Formula  Space group  Theory  Result
monoclinic CH₅N₇O₃  C2/c, monoclinic  r2SCAN + SOC  valence spin splitting 0.00 meV; valence spin splitting coefficient α 0.00 eV Å; conduction spin splitting 0.00 meV; conduction spin splitting coefficient α 0.00 eV Å
tetragonal AgAu₂F₈Tl  I4̄, tetragonal  r2SCAN + SOC  valence spin splitting 12 meV; conduction spin splitting 2 meV
hexagonal As₂O₆Sr  P6₃/mcm, hexagonal  r2SCAN + SOC  valence spin splitting 0.00 meV; valence spin splitting coefficient α 0.00 eV Å; conduction spin splitting 0.00 meV; conduction spin splitting coefficient α 0.00 eV Å
C4H16CaCl2N8O4  P21/c  r2SCAN + SOC  valence spin splitting 0.00 meV; valence spin splitting coefficient α 0.00 eV Å; conduction spin splitting 0.00 meV; conduction spin splitting coefficient α 0.00 eV Å
monoclinic C₃HClS₃  P2₁/c, monoclinic  r2SCAN + SOC  valence spin splitting 0.00 meV; valence spin splitting coefficient α 0.00 eV Å; conduction spin splitting 0.00 meV; conduction spin splitting coefficient α 0.00 eV Å
triclinic C₆H₅N₂Cl  P1̄, triclinic  r2SCAN + SOC  valence spin splitting 0.00 meV; valence spin splitting coefficient α 0.00 eV Å; conduction spin splitting 0.00 meV; conduction spin splitting coefficient α 0.00 eV Å
monoclinic B₂NaO₅Sc  P2₁/c, monoclinic  r2SCAN + SOC  valence spin splitting 0.00 meV; valence spin splitting coefficient α 0.00 eV Å; conduction spin splitting 0.00 meV; conduction spin splitting coefficient α 0.00 eV Å
orthorhombic AgBr₄K₂Rb  Cmcm, orthorhombic  r2SCAN + SOC  valence spin splitting 0.00 meV; valence spin splitting coefficient α 0.00 eV Å; conduction spin splitting 0.00 meV; conduction spin splitting coefficient α 0.00 eV Å
orthorhombic AgNaS₄Y₂  Imma, orthorhombic  r2SCAN + SOC  valence spin splitting 0.00 meV; valence spin splitting coefficient α 0.00 eV Å; conduction spin splitting 0.00 meV; conduction spin splitting coefficient α 0.00 eV Å
monoclinic Ba₆Bi₂NP  P2₁/c, monoclinic  r2SCAN + SOC  valence spin splitting 0.00 meV; valence spin splitting coefficient α 0.00 eV Å; conduction spin splitting 0.00 meV; conduction spin splitting coefficient α 0.00 eV Å
monoclinic I₄KNaTl₂  P2/m, monoclinic  r2SCAN + SOC  valence spin splitting 0.00 meV; valence spin splitting coefficient α 0.00 eV Å; conduction spin splitting 0.00 meV; conduction spin splitting coefficient α 0.00 eV Å
KMo2O6F  C2/c  r2SCAN + SOC  valence spin splitting 0.00 meV; valence spin splitting coefficient α 0.00 eV Å; conduction spin splitting 0.00 meV; conduction spin splitting coefficient α 0.00 eV Å
triclinic BaCa₂O₈Os  P1̄, triclinic  r2SCAN + SOC  valence spin splitting 0.00 meV; valence spin splitting coefficient α 0.00 eV Å; conduction spin splitting 0.00 meV; conduction spin splitting coefficient α 0.00 eV Å
LiTaF6  R-3  r2SCAN + SOC  valence spin splitting 0.00 meV; valence spin splitting coefficient α 0.00 eV Å; conduction split off energy 0.49 eV; conduction spin splitting 0.00 meV; conduction spin splitting coefficient α 0.00 eV Å
C11H17ClPd  P-1  r2SCAN + SOC  valence spin splitting 0.00 meV; valence spin splitting coefficient α 0.00 eV Å; conduction spin splitting 0.00 meV; conduction spin splitting coefficient α 0.00 eV Å
orthorhombic AgCl₄K₂Li  Imma, orthorhombic  r2SCAN + SOC  valence spin splitting 0.00 meV; valence spin splitting coefficient α 0.00 eV Å; conduction spin splitting 0.00 meV; conduction spin splitting coefficient α 0.00 eV Å
rhombohedral AgAs₃O₁₂Ti₂  R3̄c, rhombohedral  r2SCAN + SOC  valence spin splitting 0.00 meV; valence spin splitting coefficient α 0.00 eV Å; conduction spin splitting 0.00 meV; conduction spin splitting coefficient α 0.00 eV Å
triclinic O₁₃Re₂Sb₄  P1̄, triclinic  r2SCAN + SOC  valence spin splitting 0.00 meV; valence spin splitting coefficient α 0.00 eV Å; conduction spin splitting 0.00 meV; conduction spin splitting coefficient α 0.00 eV Å
rhombohedral As₂STe₂  R3̄m, rhombohedral  r2SCAN + SOC  valence spin splitting 0.00 meV; valence spin splitting coefficient α 0.00 eV Å; conduction spin splitting 0.00 meV; conduction spin splitting coefficient α 0.00 eV Å
orthorhombic C₁₀H₁₁Cl₄GaN₂  Cmc2₁, orthorhombic  r2SCAN + SOC  valence spin splitting 0.00 meV; conduction spin splitting 0.00 meV
tetragonal Cs₂F₂HgI₂  I4/mmm, tetragonal  r2SCAN + SOC  valence spin splitting 0.00 meV; valence spin splitting coefficient α 0.00 eV Å; conduction spin splitting 0.00 meV; conduction spin splitting coefficient α 0.00 eV Å
CaSnTeO6  P-31c  r2SCAN + SOC  valence spin splitting 0.00 meV; valence spin splitting coefficient α 0.00 eV Å; conduction spin splitting 0.00 meV; conduction spin splitting coefficient α 0.00 eV Å
Y2Cl3  C2/m  r2SCAN + SOC  valence spin splitting 0.00 meV; valence spin splitting coefficient α 0.00 eV Å; conduction spin splitting 0.00 meV; conduction spin splitting coefficient α 0.00 eV Å
Mg6CdZnO8  P4/mmm  r2SCAN + SOC  valence spin splitting 0.00 meV; valence spin splitting coefficient α 0.00 eV Å; conduction spin splitting 0.00 meV; conduction spin splitting coefficient α 0.00 eV Å
Na8CeSi6O18  R-3m  r2SCAN + SOC  valence spin splitting 0.00 meV; valence spin splitting coefficient α 0.00 eV Å; conduction spin splitting 0.00 meV; conduction spin splitting coefficient α 0.00 eV Å
orthorhombic OSe₂Y₂  Ibam, orthorhombic  r2SCAN + SOC  valence spin splitting 0.00 meV; valence spin splitting coefficient α 0.00 eV Å; conduction spin splitting 0.00 meV; conduction spin splitting coefficient α 0.00 eV Å
CsBiBeCl6  P3  r2SCAN + SOC  valence spin splitting 31 meV; conduction spin splitting 310 meV
C17H13BF2N2O  P-1  r2SCAN + SOC  valence spin splitting 0.00 meV; valence spin splitting coefficient α 0.00 eV Å; conduction spin splitting 0.00 meV; conduction spin splitting coefficient α 0.00 eV Å
rhombohedral Br₆LiSr₂Tl  R3, rhombohedral  r2SCAN + SOC  valence spin splitting 31 meV; conduction spin splitting 15 meV; conduction spin splitting coefficient α 0.22 eV Å
C18H26N2O10P2  P-1  r2SCAN + SOC  valence spin splitting 0.00 meV; valence spin splitting coefficient α 0.00 eV Å; conduction spin splitting 0.00 meV; conduction spin splitting coefficient α 0.00 eV Å
orthorhombic Na₂O₈PWY  Ibca, orthorhombic  r2SCAN + SOC  valence spin splitting 0.00 meV; valence spin splitting coefficient α 0.00 eV Å; conduction spin splitting 0.00 meV; conduction spin splitting coefficient α 0.00 eV Å
monoclinic Ag₂Nb₄O₁₁  Cc, monoclinic  r2SCAN + SOC  valence spin splitting 8 meV; conduction spin splitting 7 meV; conduction spin splitting coefficient α 0.09 eV Å